DFT results

formula, symmetry, functional, states at the Fermi level [per eV per atom]
NdFeSi, "P4/nmm, tetragonal", r2SCAN meta-GGA, 0.68
Ca3Co2Ga7, "Cmmm, orthorhombic", r2SCAN meta-GGA, 0.35
U3Ni3Sn4, "I-43d, cubic", r2SCAN meta-GGA, 0.95
Pd7SnGe2, "I4/mmm, tetragonal", r2SCAN meta-GGA, 0.30
Zr6In5Sn, Immm, r2SCAN meta-GGA, 0.50
CeNiScSe3, Cmcm, r2SCAN meta-GGA, 0.030
TiCo2Cu, "Fm-3m, cubic", r2SCAN meta-GGA, 0.57
TiW4B6, "Cmmm, orthorhombic", r2SCAN meta-GGA, 0.33
Hf4C2SbAs, P-6m2, r2SCAN meta-GGA, 0.55
V8WMo4, "Cm, monoclinic", r2SCAN meta-GGA, 0.92
Ba2CaMg3Sn4, "P-4m2, tetragonal", r2SCAN meta-GGA, 0.33
La5RuTe2, "Pbam, orthorhombic", r2SCAN+rVV10, 0.66
Ge3Se2S, C2/m, r2SCAN meta-GGA, 0.002
Ca3LaZn4, "P4/mmm, tetragonal", r2SCAN meta-GGA, 0.63
Pd6AuIn, C2/m, r2SCAN meta-GGA, 0.63
Sc4MgAgAl2, "R-3m, rhombohedral", r2SCAN meta-GGA, 0.73
Ti2Pd8Ge, "Immm, orthorhombic", r2SCAN meta-GGA, 0.40
LiThAlSi2, "I-4m2, tetragonal", r2SCAN meta-GGA, 0.32
Nb5Au2, "I4/mmm, tetragonal", r2SCAN meta-GGA, 0.92
CuRuI6, "C2/m, monoclinic", r2SCAN+U+rVV10, 0.73
TiIrPtZn, "F-43m, cubic", r2SCAN meta-GGA, 0.77
TaFe2Ir, "P4/mmm, tetragonal", r2SCAN meta-GGA, 0.59
Y4GaC2Bi, "P-6m2, hexagonal", r2SCAN meta-GGA, 0.20
NiAuAs4, P21/c, r2SCAN meta-GGA, 0.44
MgRh2Bi4, R-3m, r2SCAN+rVV10, 0.45
Zr6Ni16Al7, "Fm-3m, cubic", r2SCAN meta-GGA, 0.71
Sc5Ir2Au2, "Cmce, orthorhombic", r2SCAN meta-GGA, 0.67
Y2MgAg3, "P-3m1, trigonal", r2SCAN meta-GGA, 0.62
CoRu3Ga4, "P4/mmm, tetragonal", r2SCAN meta-GGA, 0.75
Ca2Zn4SnGe3, "P-4m2, tetragonal", r2SCAN meta-GGA, 0.15
Ca2Au4InGa3, "P-4m2, tetragonal", r2SCAN meta-GGA, 0.40
Y7Zn3, Amm2, r2SCAN meta-GGA, 1.03